{"formula": "amorphous InGaZnO₄ quenched at 3 K/ps", "case": "O atom (bonded to 1 Ga and 3 Zn; 2.79 Å from the defect) at an O vacancy holding one H (charge +1; as H on metal; the missing O was bonded to 2 Ga and 1 Zn; nearest metals Ga at 1.8 Å, Ga at 2.0 Å, Zn at 2.7 Å, Zn at 2.9 Å and Zn at 3.2 Å)", "xc": "r2SCAN meta-GGA", "remark": "not checked against measurements; a learned potential made the glass; without the cell's charged background, about 0.2 eV higher per unit of positive charge; with the core hole its sign may differ", "initial-state O 1s core-level shift (CLS) from the mean O binding energy in the defect-free film [eV]": -0.02, "O 1s BE shift (initial state only, same atom, defective minus pristine) [eV]": -0.33}